Simulation summary

At the r2SCAN+rVV10 level, polar orthorhombic Pca2₁ Hf0.5Zr0.5O2 with Y on an Hf site paired with a vacant O site at the 180° domain wall on (100) (cation-ordered with planes alternating along c, tetragonal motif reversed, polar layers in registry, wall area per complex 51 Å², charge state +1, constituents at (0, 0, 0) and (-0.25, -0.25, 0.25) in the nonpolar reference structure, 3-fold site on the O sublattice) (remark: not checked against measurements; uncorrected for its images' field, which can attract the wall) shows a size of its energy difference between the two domains of 0.007 eV. According to PBEsol on rescaled r2SCAN geometries, an isolated 0.62 nm thick (110) slab of ruthenium monosilicide (RuSi) [Pm-3m] (number of atomic layers N = 3) has a density of states at the Fermi level of 0.505 states/(eV atom). According to LC-ωPBE-D3(BJ)/SMD//B3LYP-D4, the aqueous cleavage of the Hf-N bond of Hf(NH2)3-NHHf(NH2)3 (a cluster model of a nitrogen-rich nitride of Hf) by H2O2 (keeping its O-O bond) (3 further explicit waters, etchant at 1 mol/L, a path on which the metal first binds the new group) (remark: this method missed its lab check; in ωB97M-V/SMD it lies below a neighboring minimum, so is no barrier from that side; includes the metal's uptake of water; the metal may hold too few waters; forms with a further bridge, which can be much lower, were left out) has a Gibbs energy of the third transition state relative to the separated reactants (Hf-N breaks, 25 °C) of -455.4 kJ/mol. At the r2SCAN on r2SCAN+rVV10 geometries level, the adsorbed product of the step N-H* + N-SiCl3* → (N)2SiCl2* + HCl (earlier: SiCl4 binds at N-H and loses Cl as HCl) on β-Si3N4(0001) with 6.0 NH2 and 6.0 NH per nm² (coverage 0.67 per nm²) (remark: the product may have lower forms) shows a shift of the vacuum level by the adsorbate (relative to the adsorbate-free surface) of 0.51 eV. According to vdW-DF2, BuNH2 adsorbed on bare β-Mo2N(001) (molecular adsorbate, areal density 0.69 nm⁻²) (remark: the surface is metastable, as it has a lower form) has a shortest bond from adsorbate N to surface Mo of 2.35 Å. According to harmonic transition-state theory on RPBE//rev-vdW-DF2, the reaction Ru(C2H5)* → Ru(CH3CH)* + H* on Ru(0001) has a log10 of the forward rate constant in s⁻¹ (200 °C) of 6.1, a log10 of the forward rate constant in s⁻¹ (300 °C) of 7.3, a log10 of the forward rate constant in s⁻¹ (400 °C) of 8.1 and a log10 of the backward rate constant in s⁻¹ (300 °C, per site at unit coverages) of 8.2. According to DD-PBE0 on HSE06 geometries, a H interstitial neighboring a vacant In site in indium gallium zinc oxide (InGaZnO4) [P2/m] (Ga and Zn in ordered rows, defect charge -1, total spin 1/2, In site: mean In–O 2.19 Å (×6), approximate point group Cs) has a net spin on all the Ga atoms of 0.00 electrons, a net spin on all the H atoms of 0.00 electrons, a net spin on all the In atoms of -0.01 electrons, a net spin on all the O atoms of 1.00 electrons and a net spin on all the Zn atoms of 0.01 electrons. At the r2SCAN+rVV10 level, the Cu(111)/Pca2_1-HfO2(111)/Cu(111) junction in short circuit (6 cation planes thick, fcc Cu strained to fit the film, abrupt single-domain model, polarization counted from cubic fluorite, planes counted from the interface that the polarization points away from) (remark: not checked against measurements; the electrode is strained by up to 6.2%; an electrode reconstructed) shows a mean cation Bader charge in cation plane 1 of 2.61 e, a mean cation Bader charge in cation plane 2 of 2.67 e, a mean cation Bader charge in cation plane 3 of 2.67 e, a mean cation Bader charge in cation plane 4 of 2.67 e, a mean cation Bader charge in cation plane 5 of 2.67 e and a mean cation Bader charge in cation plane 6 of 2.56 e. At the hybrid DFT (HSE06) level, a substitutional W dopant in carbon (C) [Fd-3m] (each chemical potential set to the energy per atom of the pure element) (remark: not converged with the cell's size; a hybrid suits this metal reservoir poorly; not checked against measurements) shows a formation energy with Fermi level at valence band top (charge -1) of 17.82 eV. At the harmonic transition-state theory on r2SCAN+rVV10//rev-vdW-DF2 level, the surface reaction CH3N(CH2)CCHN(CH2)CH2* → CH3N(CH)CCHN(CH2)CH2* + H* on the Ni-terminated δ-Ni2Si(100) surface (axes b < a < c) (remark: the same calculation in rev-vdW-DF2 missed its lab check on barriers) shows a log10 of the forward rate constant in s⁻¹ (200 °C) of 8.4, a log10 of the forward rate constant in s⁻¹ (300 °C) of 9.2, a log10 of the forward rate constant in s⁻¹ (400 °C) of 9.7 and a log10 of the backward rate constant in s⁻¹ (300 °C, per site at unit coverages) of 9.8. According to hybrid DFT (HSE06), P at the Si position in α-quartz silicon dioxide [P3221] (spin-polarized, total moment 1 μB at charge state 0 and 0 μB at charge state -1, not the lowest-energy structure but a metastable one at charge state -1) (remark: one charge is never the lowest (negative U); such energies were too low in their lab check) has a vertical emission energy if radiative (electron capture at charge 0) of 0.08 eV, a vertical photoionization energy (electron release from charge -1) of 4.15 eV, a vertical emission energy if radiative (hole capture at charge -1) of 3.67 eV and a vertical photoionization energy (hole release from charge 0) of 7.74 eV. At the transition-state theory on r2SCAN+rVV10 level, the reaction Mo(CO)6 → Mo(CO)5* + CO* at a full inhibitor layer of methanethiol (bound by MeSH → CH3S* + ½ H2; 7.8 per nm²) on clean molybdenum (110) surface (1.54 nm² surface unit cell, gas-phase pressure of 10 Pa) (remark: not checked against measurements; a by-product's leaving isn't counted; from a constrained structure, not a true saddle; the product can fall back, so it assumes a further step that takes 1 s; with estimated vibrations) shows a log10 of the net rate per site in s⁻¹, ignoring competing reactions (150 °C) of -21.1, a log10 of the net rate per site in s⁻¹, ignoring competing reactions (250 °C) of -20.0 and a log10 of the net rate per site in s⁻¹, ignoring competing reactions (350 °C) of -19.2.